Relaxed structures from a DFT study of a Ga vacancy near the interface of HfO2 on GaN(0001)

They can include metastable forms and reference structures, such as a clean host or a free molecule. Learned potentials proposed many of the starting structures, and made any amorphous part.

A periodic cell (Ga74H4Hf36N75O73, charge -1), relaxed in r2SCAN:
262
Lattice="11.4785 0 0 -0.4415 11.47 0 0.3635 -0.1144 23.3649" pbc="T T T"
N 6.714 0.404 0.082
N 8.937 2.583 0.068
N 5.777 3.348 0.075
N 2.562 3.96 0.093
N 10.969 4.713 0.139
N 4.893 6.357 0.091
N 1.83 7.014 0.116
N 10.244 7.861 0.088
N 0.991 10.238 0.106
N 0.559 1.568 0.171
N 6.994 8.62 0.198
N 4.162 9.33 0.198
N 3.66 0.961 0.35
N 8.003 5.62 0.261
N 9.321 10.91 0.323
Ga 4.367 4.546 0.703
Ga 0.55 8.415 0.692
Ga 8.81 9.061 0.716
Ga 8.476 0.827 0.783
Ga 10.723 2.894 0.8
Ga 7.541 3.77 0.775
Ga 1.256 5.249 0.779
Ga 9.828 6.098 0.816
Ga 5.834 10.061 0.834
Ga 2.792 10.577 0.752
Ga 5.385 1.603 0.87
Ga 2.235 2.187 0.876
Ga 6.622 6.844 0.931
Ga 3.554 7.587 0.863
Ga -0.344 11.367 0.979
N 7.566 3.796 2.749
N 4.434 4.553 2.701
N 1.347 5.299 2.742
N 0.503 8.373 2.694
N 8.87 9.116 2.719
N 2.72 10.65 2.744
N 8.459 0.743 2.751
N 5.368 1.519 2.801
N 2.257 2.238 2.815
N 10.667 2.982 2.775
N 9.763 6.083 2.768
N 6.653 6.837 2.837
N 3.567 7.6 2.794
N 5.818 9.955 2.79
N -0.385 11.395 2.877
Ga 6.701 0.251 3.428
Ga 3.595 0.96 3.404
Ga 8.894 2.516 3.408
Ga 5.784 3.316 3.391
Ga 2.685 4.041 3.391
Ga 11.073 4.783 3.399
Ga 8.007 5.57 3.427
Ga 4.874 6.313 3.415
Ga 1.787 7.084 3.387
Ga 10.214 7.874 3.376
Ga 7.119 8.644 3.411
Ga 4.045 9.399 3.392
Ga 0.975 10.119 3.417
Ga 9.3 10.891 3.412
Ga 0.495 1.73 3.458
N 5.789 3.289 5.346
N 2.694 4.045 5.343
N 1.796 7.09 5.349
N 10.199 7.858 5.339
N 4.031 9.389 5.341
N 6.69 0.215 5.37
N 3.587 0.972 5.356
N 0.487 1.739 5.399
N 8.888 2.504 5.371
N 11.071 4.797 5.354
N 7.991 5.572 5.379
N 4.892 6.327 5.354
N 7.115 8.624 5.369
N 0.946 10.138 5.365
N 9.316 10.9 5.367
Ga 8.452 0.713 6.015
Ga 5.358 1.491 5.97
Ga 2.264 2.258 5.988
Ga 10.651 3.026 6.035
Ga 7.558 3.781 5.996
Ga 4.455 4.554 5.993
Ga 1.36 5.316 6.026
Ga 9.765 6.081 6.008
Ga 6.649 6.846 6.014
Ga 3.559 7.607 6.009
Ga 0.484 8.352 6.031
Ga 8.882 9.12 6.025
Ga 5.786 9.894 6.004
Ga 2.709 10.652 5.996
Ga 11.089 11.409 6.001
N 5.371 1.473 7.911
N 2.274 2.241 7.934
N 7.561 3.767 7.948
N 4.471 4.545 7.937
N 1.318 5.144 7.913
N 3.718 7.655 7.893
N 0.338 8.474 7.918
N 2.703 10.659 7.947
N 11.523 -0.033 7.955
N 8.454 0.693 7.967
N 10.644 3.01 8.004
N 9.746 6.072 7.975
N 6.649 6.841 7.975
N 8.861 9.128 7.984
N 5.791 9.899 7.954
Ga 3.611 0.973 8.547
Ga 5.781 3.254 8.543
Ga 6.675 0.196 8.591
Ga 0.524 1.737 8.599
Ga 8.873 2.478 8.584
Ga 2.709 4.052 8.57
Ga 7.979 5.562 8.587
Ga 4.84 6.329 8.623
Ga 7.09 8.628 8.638
Ga 4.008 9.365 8.614
Ga 0.937 10.138 8.589
Ga 9.343 10.897 8.645
Ga 11.095 4.841 8.652
Ga 10.19 7.84 8.665
N 6.678 0.175 10.536
N 3.629 0.972 10.468
N 5.783 3.232 10.47
N 2.744 4.011 10.505
N 7.945 5.56 10.531
N 0.909 10.165 10.52
N 0.548 1.739 10.57
N 8.871 2.454 10.552
N 4.825 6.337 10.591
N 10.142 7.855 10.617
N 7.079 8.653 10.586
N 3.992 9.374 10.571
N 9.358 10.907 10.609
N 11.074 4.824 10.656
Ga 7.524 3.754 11.046
Ga 2.356 2.235 11.131
Ga 10.653 3.001 11.072
Ga 6.629 6.868 11.14
Ga 2.678 10.684 11.1
Ga 8.422 0.644 11.171
Ga 5.378 1.466 11.174
Ga 4.499 4.507 11.162
Ga 1.439 5.229 11.201
Ga 0.409 8.433 11.196
Ga 11.559 -0.043 11.273
Ga 9.675 6.089 11.298
N 1.693 7.071 11.314
Ga 3.502 7.63 11.26
Ga 8.84 9.133 11.35
Ga 5.74 9.913 11.279
O 10.607 2.808 12.931
O 7.518 3.644 12.907
H 8.807 9.233 12.899
O 2.506 10.986 12.884
O 5.38 1.253 12.977
O 2.524 2.3 13.019
O 4.846 4.225 12.979
O 2.109 5.101 13.039
O 6.426 6.884 12.985
O 0.32 0.103 13.136
O 8.32 0.614 13.092
O 9.193 6.203 13.067
O 0.501 8.707 13.091
O 5.674 9.931 13.14
O 3.455 7.942 13.19
Hf 1.573 7.042 13.724
Hf 8.83 2.47 13.904
Hf 0.725 1.94 13.982
Hf 6.513 5.095 14.086
Hf 3.908 0.814 14.167
Hf 5.193 8.026 14.223
Hf 3.421 4.379 14.415
Hf 1.226 10.174 14.36
O 4.761 6.043 14.649
O 11.449 5.992 14.63
Hf 6.881 11.098 14.616
O 8.907 4.131 15.039
Hf 9.453 6.215 14.996
O 6.859 9.033 14.987
O 1.868 0.813 15.179
O 1.513 3.394 15.239
O 3.091 10.469 15.201
O 10.457 1.881 15.38
O 2.42 5.964 15.389
O 1.459 8.277 15.448
O 7.747 1.72 15.508
O 4.006 2.511 15.475
O 5.582 0.391 15.553
O 7.446 6.343 15.577
O 6.026 4.103 15.771
O 11.318 10.184 15.81
O 8.557 10.764 15.881
O 4.33 8.405 16.142
O 9.706 7.962 16.218
Hf 0.712 4.984 16.277
Hf 10.722 0.21 16.676
Hf 6.009 2.233 16.686
Hf 7.863 8.883 16.669
O 9.988 5.277 16.822
Hf 9.373 3.17 16.893
Hf 4.208 10.414 16.866
Hf 2.525 2.238 17.033
Hf 2.98 7.166 16.957
Hf 0.016 8.608 17.145
O 6.255 10.181 17.154
O 2.464 4.384 17.318
O 4.673 5.891 17.303
Hf 6.695 5.484 17.407
O 0.71 6.606 17.506
O 0.845 1.239 17.559
O 7.543 3.467 17.576
O 11.397 3.67 17.629
O 3.55 0.533 17.724
O 2.067 8.932 17.843
O 6.928 7.526 17.91
O 9.807 1.47 18.043
O 4.434 2.848 18.108
O 10.653 10.221 18.196
O 6.125 0.935 18.348
O 8.223 9.602 18.677
Hf 3.835 4.766 18.774
Hf 10.422 5.626 18.832
O 8.44 5.802 18.792
O 4.438 9.865 18.866
O 3.06 6.745 19.044
O 10.405 7.657 19.125
Hf 11.527 2.292 19.188
O 5.877 4.874 19.245
Hf 6.399 10.587 19.171
O 2.126 2.782 19.31
Hf 4.345 1.164 19.611
O 10.062 3.739 19.636
Hf 7.958 7.594 19.701
Hf 2.862 8.938 19.695
Hf 9.663 10.505 19.951
O 11.423 0.589 20.31
O 8.375 0.199 20.44
O 6.463 8.931 20.434
O 2.353 10.717 20.371
O 5.725 0.082 20.749
O 5.552 2.529 20.691
O 1.329 5.151 20.725
O 1.349 7.922 20.828
O 3.888 4.728 20.937
O 9.047 8.772 21.011
Hf 6.149 4.434 21.149
O 10.051 5.916 21.067
O 4.01 7.925 21.106
O 6.916 6.471 21.164
O 11.172 9.883 21.245
O 2.952 1.506 21.309
O 11.674 2.875 21.289
O 7.928 3.447 21.271
Hf 10.84 7.844 21.289
Hf 2.141 3.367 21.399
Hf 2.623 6.457 21.4
Hf 7.098 1.364 21.509
Hf 1.447 -0.043 21.615
Hf 9.984 3.947 21.663
Hf 5.792 8.023 22.035
H 8.261 5.743 22.634
H 3.989 0.953 22.696
H 9.786 10.796 22.676

A periodic cell (Ga74H4Hf36N75O73, charge +1), relaxed in r2SCAN:
262
Lattice="11.4785 0 0 -0.4415 11.47 0 0.3635 -0.1144 23.3649" pbc="T T T"
N 6.712 0.398 0.09
N 8.928 2.576 0.071
N 5.775 3.347 0.085
N 2.563 3.951 0.082
N 10.953 4.708 0.133
N 4.897 6.351 0.097
N 1.828 7.011 0.114
N 10.241 7.858 0.091
N 0.992 10.24 0.111
N 0.55 1.56 0.171
N 6.992 8.616 0.217
N 4.165 9.332 0.209
N 8 5.621 0.275
N 9.319 10.902 0.337
N 3.659 0.96 0.351
Ga 4.362 4.542 0.696
Ga 1.247 5.232 0.742
Ga 0.548 8.419 0.668
Ga 8.808 9.055 0.713
Ga 2.794 10.577 0.74
Ga 8.473 0.822 0.783
Ga 10.715 2.886 0.791
Ga 7.541 3.768 0.773
Ga 9.826 6.097 0.816
Ga 3.558 7.584 0.843
Ga 5.836 10.062 0.835
Ga 5.384 1.601 0.867
Ga 2.229 2.184 0.863
Ga 6.617 6.84 0.938
Ga -0.347 11.362 0.981
N 4.431 4.551 2.71
N 1.334 5.261 2.699
N 0.499 8.376 2.684
N 8.871 9.109 2.737
N 2.724 10.654 2.748
N 8.457 0.734 2.759
N 5.372 1.519 2.804
N 2.252 2.231 2.807
N 10.662 2.97 2.773
N 7.569 3.795 2.757
N 9.766 6.084 2.782
N 3.573 7.597 2.786
N 5.817 9.951 2.804
N 6.65 6.832 2.857
N -0.385 11.388 2.887
Ga 1.775 7.04 3.275
Ga 6.701 0.251 3.426
Ga 3.597 0.971 3.386
Ga 8.893 2.508 3.403
Ga 5.786 3.316 3.38
Ga 2.678 4.03 3.377
Ga 11.071 4.767 3.388
Ga 8.01 5.565 3.422
Ga 4.871 6.306 3.4
Ga 10.218 7.872 3.36
Ga 7.119 8.642 3.407
Ga 4.043 9.4 3.367
Ga 0.981 10.122 3.393
Ga 9.299 10.889 3.408
Ga 0.494 1.727 3.453
N 1.777 6.998 5.204
N 3.597 0.995 5.341
N 5.792 3.301 5.345
N 2.694 4.037 5.334
N 6.684 0.207 5.38
N 0.488 1.727 5.404
N 8.882 2.492 5.375
N 11.059 4.779 5.351
N 7.993 5.579 5.391
N 4.873 6.344 5.396
N 10.231 7.863 5.39
N 7.121 8.622 5.386
N 4.013 9.382 5.36
N 0.963 10.13 5.38
N 9.316 10.892 5.377
Ga 3.473 7.582 5.817
Ga 0.561 8.297 5.845
Ga 8.449 0.706 6.014
Ga 5.364 1.502 5.957
Ga 2.262 2.263 5.986
Ga 10.645 3.012 6.036
Ga 7.564 3.775 5.981
Ga 4.441 4.542 5.972
Ga 1.347 5.275 6.041
Ga 9.777 6.067 5.992
Ga 6.651 6.848 5.995
Ga 8.888 9.123 6.018
Ga 5.781 9.89 5.988
Ga 2.725 10.708 5.984
Ga 11.088 11.401 5.989
N 2.723 8.166 7.683
N 1.517 8.467 7.685
N 5.399 1.491 7.903
N 2.266 2.283 7.931
N 7.571 3.764 7.942
N 4.457 4.543 7.93
N 1.341 5.282 7.929
N 2.75 10.835 7.943
N 8.453 0.668 7.973
N 10.637 3.007 8.007
N 9.764 6.073 7.975
N 6.64 6.855 7.98
N 8.867 9.126 7.997
N 5.732 9.866 7.954
N 11.099 11.379 7.953
Ga 6.674 0.198 8.598
Ga 3.629 1.101 8.566
Ga 0.524 1.741 8.589
Ga 8.884 2.46 8.589
Ga 5.805 3.234 8.551
Ga 2.64 4.101 8.562
Ga 11.157 4.832 8.646
Ga 7.998 5.517 8.591
Ga 1.043 10.283 8.625
Ga 5.083 6.099 8.748
Ga 7.046 8.657 8.668
Ga 3.965 9.541 8.662
Ga 9.353 10.907 8.676
Ga 9.847 7.746 8.816
N 6.673 0.18 10.537
N 3.633 1 10.482
N 8.866 2.454 10.55
N 5.783 3.252 10.471
N 2.738 4.022 10.504
N 7.955 5.57 10.529
N 0.915 10.171 10.517
N 0.545 1.734 10.558
N 4.835 6.351 10.598
N 7.088 8.668 10.604
N 3.986 9.387 10.573
N 9.356 10.91 10.632
N 11.081 4.821 10.664
N 10.14 7.857 10.657
Ga 2.343 2.25 11.145
Ga 10.652 2.995 11.077
Ga 7.527 3.753 11.065
Ga 2.684 10.721 11.131
Ga 8.414 0.657 11.197
Ga 5.379 1.481 11.194
Ga 4.472 4.485 11.207
Ga 1.443 5.237 11.219
Ga 6.668 6.887 11.191
Ga 0.429 8.445 11.216
Ga 11.557 -0.027 11.296
Ga 9.695 6.044 11.348
N 1.698 7.082 11.267
Ga 3.492 7.649 11.287
Ga 5.739 9.933 11.312
Ga 8.833 9.168 11.408
O 10.6 2.802 12.929
O 7.525 3.65 12.911
H 8.819 9.218 12.949
O 2.501 10.992 12.897
O 5.372 1.263 12.986
O 2.508 2.307 13.02
O 4.851 4.23 12.996
O 2.134 5.129 13.041
O 6.424 6.882 12.998
O 0.315 0.108 13.141
O 8.308 0.62 13.105
O 9.177 6.217 13.08
O 0.498 8.714 13.086
O 3.463 7.941 13.181
O 5.66 9.93 13.15
Hf 1.566 7.048 13.75
Hf 8.832 2.472 13.933
Hf 0.72 1.953 14.002
Hf 6.534 5.091 14.119
Hf 3.904 0.827 14.189
Hf 5.19 8.033 14.252
Hf 3.432 4.395 14.45
Hf 1.221 10.183 14.384
O 11.446 5.995 14.622
O 4.772 6.05 14.661
Hf 6.884 11.112 14.662
O 8.868 4.146 15.05
Hf 9.454 6.229 15.023
O 6.863 9.038 14.987
O 1.862 0.815 15.181
O 1.513 3.41 15.234
O 3.088 10.477 15.206
O 10.452 1.901 15.389
O 2.421 5.983 15.395
O 1.456 8.288 15.446
O 7.746 1.718 15.527
O 3.996 2.521 15.484
O 5.571 0.406 15.564
O 7.446 6.362 15.59
O 6.011 4.109 15.784
O 11.314 10.189 15.825
O 8.561 10.768 15.888
O 4.324 8.412 16.147
O 9.707 7.967 16.23
Hf 0.714 4.99 16.284
Hf 10.72 0.217 16.692
Hf 6.003 2.239 16.713
Hf 7.859 8.879 16.679
O 10.001 5.281 16.818
Hf 9.368 3.181 16.915
Hf 4.204 10.422 16.876
Hf 2.976 7.171 16.982
Hf 2.524 2.246 17.055
O 6.258 10.199 17.142
Hf 0.014 8.619 17.172
O 2.476 4.397 17.308
O 4.671 5.907 17.316
Hf 6.692 5.497 17.426
O 0.719 6.616 17.506
O 0.841 1.246 17.563
O 7.536 3.476 17.586
O 11.407 3.681 17.637
O 3.549 0.539 17.732
O 6.916 7.537 17.923
O 2.07 8.941 17.851
O 9.802 1.482 18.051
O 4.433 2.852 18.119
O 10.651 10.234 18.207
O 6.125 0.94 18.36
O 8.224 9.606 18.678
Hf 3.839 4.767 18.779
Hf 10.434 5.635 18.84
O 8.45 5.819 18.78
O 4.446 9.871 18.868
O 3.056 6.75 19.064
O 10.427 7.671 19.123
Hf 11.521 2.299 19.194
Hf 6.404 10.594 19.172
O 2.124 2.796 19.304
O 5.877 4.879 19.253
Hf 4.341 1.154 19.63
O 10.052 3.745 19.629
Hf 7.958 7.598 19.71
Hf 2.866 8.959 19.707
Hf 9.659 10.513 19.963
O 11.423 0.595 20.312
O 8.374 0.205 20.443
O 6.468 8.941 20.44
O 2.363 10.742 20.371
O 5.548 2.529 20.702
O 1.31 5.166 20.72
O 5.728 0.08 20.758
O 1.35 7.946 20.833
O 3.879 4.735 20.936
O 9.047 8.774 21.015
O 10.043 5.925 21.06
O 4.01 7.94 21.116
Hf 6.147 4.434 21.157
O 6.915 6.475 21.168
O 2.946 1.518 21.315
O 11.672 2.883 21.287
O 7.925 3.454 21.278
Hf 10.841 7.851 21.286
O 11.166 9.893 21.261
Hf 2.142 3.378 21.386
Hf 2.617 6.466 21.38
Hf 7.098 1.365 21.513
Hf 1.442 -0.03 21.615
Hf 9.978 3.954 21.655
Hf 5.796 8.026 22.03
H 8.259 5.746 22.649
H 3.992 0.954 22.697
H 9.791 10.786 22.69

A periodic cell (Ga74H4Hf36N75O73, charge +1), relaxed in r2SCAN:
262
Lattice="11.4785 0 0 -0.4415 11.47 0 0.3635 -0.1144 23.3649" pbc="T T T"
N 6.715 0.408 0.09
N 8.944 2.589 0.083
N 5.774 3.351 0.095
N 2.566 3.961 0.115
N 4.9 6.359 0.106
N 1.837 7.016 0.127
N 10.251 7.864 0.096
N 0.996 10.24 0.124
N 0.56 1.57 0.198
N 10.978 4.715 0.159
N 6.998 8.625 0.208
N 4.166 9.34 0.216
N 8.007 5.622 0.268
N 9.329 10.914 0.335
N 3.66 0.963 0.378
Ga 4.369 4.551 0.706
Ga 0.557 8.417 0.681
Ga 8.814 9.066 0.704
Ga 8.48 0.832 0.779
Ga 10.728 2.896 0.804
Ga 7.542 3.771 0.772
Ga 1.263 5.253 0.778
Ga 9.831 6.1 0.809
Ga 5.84 10.069 0.834
Ga 2.796 10.579 0.762
Ga 5.387 1.606 0.877
Ga 2.238 2.191 0.889
Ga 6.627 6.848 0.929
Ga 3.564 7.593 0.852
Ga -0.338 11.367 0.992
N 4.432 4.56 2.727
N 0.512 8.369 2.713
N 8.882 9.12 2.722
N 8.467 0.745 2.757
N 5.368 1.522 2.818
N 2.261 2.244 2.844
N 10.672 2.982 2.792
N 7.565 3.796 2.757
N 1.352 5.307 2.766
N 9.764 6.083 2.774
N 6.662 6.842 2.843
N 3.588 7.61 2.794
N 5.827 9.962 2.801
N 2.723 10.648 2.778
N -0.373 11.391 2.9
Ga 1.822 7.094 3.349
Ga 6.709 0.26 3.425
Ga 3.599 0.962 3.413
Ga 8.894 2.518 3.404
Ga 5.784 3.32 3.389
Ga 2.686 4.044 3.394
Ga 11.069 4.782 3.38
Ga 8.007 5.568 3.415
Ga 4.886 6.322 3.407
Ga 10.214 7.871 3.353
Ga 7.131 8.65 3.398
Ga 4.062 9.4 3.387
Ga 0.978 10.114 3.422
Ga 9.304 10.895 3.407
Ga 0.497 1.727 3.465
N 10.209 7.843 5.35
N 6.698 0.234 5.375
N 3.576 0.969 5.379
N 0.488 1.727 5.419
N 8.89 2.512 5.379
N 5.772 3.3 5.356
N 2.671 4.068 5.391
N 11.073 4.801 5.368
N 7.993 5.568 5.375
N 4.914 6.343 5.367
N 1.879 7.107 5.353
N 7.139 8.633 5.365
N 4.058 9.393 5.365
N 0.944 10.095 5.417
N 9.324 10.903 5.372
Ga 1.341 5.36 5.914
Ga 0.496 8.293 5.919
Ga 8.461 0.719 6.013
Ga 5.356 1.497 5.968
Ga 2.257 2.26 5.995
Ga 10.651 3.017 6.024
Ga 7.549 3.78 5.988
Ga 4.455 4.573 5.989
Ga 9.747 6.069 6
Ga 6.68 6.859 5.999
Ga 3.642 7.63 6.035
Ga 8.897 9.129 6.011
Ga 5.824 9.915 5.993
Ga 2.72 10.643 5.997
Ga 11.091 11.395 6.008
N 5.352 1.491 7.91
N 2.256 2.322 7.945
N 7.539 3.767 7.941
N 4.43 4.65 7.934
N 5.816 9.903 7.942
N 2.725 10.586 7.948
N 8.476 0.694 7.968
N 10.681 3.036 8.004
N 1.275 5.692 7.982
N 9.696 6.051 7.973
N 6.647 6.878 7.96
N 0.644 7.953 7.987
N 8.937 9.119 7.977
N 11.135 11.351 7.967
N 1.456 6.979 8.43
Ga 3.598 0.979 8.541
Ga 5.747 3.286 8.54
Ga 6.676 0.214 8.592
Ga 0.53 1.705 8.61
Ga 8.865 2.482 8.585
Ga 2.708 4.124 8.597
Ga 7.907 5.555 8.594
Ga 4.811 6.483 8.557
Ga 7.127 8.653 8.632
Ga 4.072 9.293 8.573
Ga 0.991 10.077 8.622
Ga 10.973 4.828 8.696
Ga 10.083 7.771 8.708
Ga 9.362 10.9 8.666
N 3.603 0.964 10.449
N 6.663 0.182 10.527
N 8.854 2.457 10.541
N 5.75 3.249 10.455
N 2.705 4.032 10.502
N 7.915 5.562 10.528
N 4.786 6.376 10.534
N 3.982 9.345 10.529
N 0.896 10.12 10.522
N 0.533 1.721 10.562
N 10.134 7.84 10.62
N 7.084 8.664 10.571
N 9.349 10.906 10.619
N 11.057 4.815 10.657
Ga 2.338 2.229 11.13
Ga 10.636 2.976 11.083
Ga 7.497 3.749 11.053
Ga 6.601 6.886 11.127
Ga 2.679 10.67 11.093
Ga 8.405 0.647 11.184
Ga 5.355 1.474 11.159
Ga 4.48 4.539 11.15
Ga 11.552 -0.055 11.291
Ga 1.416 5.218 11.279
Ga 9.638 6.074 11.327
Ga 3.473 7.63 11.289
Ga 0.385 8.419 11.263
Ga 5.731 9.915 11.273
N 1.663 7.059 11.357
Ga 8.825 9.14 11.364
O 10.601 2.807 12.929
O 7.51 3.639 12.902
H 8.826 9.204 12.909
O 2.5 10.968 12.868
O 5.351 1.274 12.952
O 2.5 2.289 12.999
O 4.836 4.266 12.955
O 6.399 6.894 12.958
O 0.315 0.101 13.136
O 8.307 0.62 13.093
O 2.11 5.094 13.069
O 9.163 6.192 13.079
O 0.467 8.7 13.127
O 5.659 9.93 13.121
O 3.442 7.948 13.189
Hf 1.563 7.039 13.767
Hf 8.824 2.473 13.923
Hf 0.719 1.945 14
Hf 6.534 5.113 14.081
Hf 3.901 0.812 14.158
Hf 5.184 8.042 14.227
Hf 3.457 4.394 14.445
Hf 1.224 10.176 14.381
O 11.445 5.984 14.632
Hf 6.889 11.104 14.641
O 4.774 6.06 14.652
O 8.878 4.138 15.042
Hf 9.454 6.22 15.019
O 6.859 9.038 14.973
O 1.87 0.805 15.169
O 1.518 3.391 15.244
O 3.097 10.467 15.189
O 10.452 1.892 15.385
O 2.427 5.965 15.407
O 5.576 0.402 15.537
O 7.75 1.715 15.519
O 4.001 2.51 15.466
O 1.464 8.278 15.464
O 7.443 6.359 15.574
O 6.005 4.106 15.742
O 11.323 10.185 15.831
O 8.563 10.761 15.878
O 4.326 8.412 16.145
O 9.704 7.961 16.227
Hf 0.715 4.977 16.291
Hf 10.717 0.209 16.69
Hf 5.997 2.239 16.685
Hf 7.856 8.876 16.666
O 9.986 5.271 16.821
Hf 9.362 3.171 16.906
Hf 4.211 10.425 16.862
Hf 2.526 2.237 17.035
Hf 2.976 7.178 16.974
O 6.261 10.197 17.133
Hf 0.011 8.61 17.174
O 2.458 4.375 17.331
O 4.661 5.887 17.302
Hf 6.68 5.492 17.405
O 0.708 6.604 17.511
O 0.841 1.249 17.556
O 7.524 3.477 17.565
O 11.393 3.68 17.65
O 3.547 0.533 17.719
O 6.916 7.528 17.908
O 2.054 8.932 17.861
O 9.803 1.477 18.05
O 4.436 2.854 18.101
O 10.647 10.229 18.21
O 6.11 0.933 18.342
O 8.219 9.6 18.672
Hf 3.831 4.765 18.781
Hf 10.423 5.621 18.84
O 8.442 5.808 18.789
O 4.443 9.855 18.854
O 3.066 6.749 19.061
O 10.414 7.658 19.127
Hf 11.529 2.292 19.196
O 5.875 4.881 19.244
Hf 6.396 10.592 19.162
O 2.147 2.758 19.324
Hf 4.33 1.171 19.613
O 10.053 3.731 19.644
Hf 7.954 7.598 19.697
Hf 2.866 8.954 19.705
Hf 9.654 10.508 19.962
O 11.417 0.592 20.32
O 8.365 0.2 20.438
O 6.462 8.939 20.433
O 2.35 10.738 20.361
O 5.715 0.082 20.744
O 5.545 2.532 20.691
O 1.337 5.147 20.715
O 1.349 7.931 20.837
O 3.893 4.731 20.948
O 9.044 8.769 21.012
Hf 6.149 4.436 21.143
O 10.06 5.911 21.073
O 4.009 7.939 21.123
O 6.914 6.477 21.168
O 2.953 1.504 21.343
O 11.682 2.879 21.298
O 7.925 3.442 21.284
Hf 10.84 7.846 21.284
O 11.166 9.886 21.261
Hf 2.15 3.367 21.404
Hf 2.623 6.462 21.389
Hf 7.086 1.358 21.503
Hf 1.444 -0.037 21.616
Hf 9.981 3.943 21.663
Hf 5.799 8.029 22.028
H 8.264 5.743 22.64
H 3.98 0.953 22.723
H 9.808 10.804 22.689
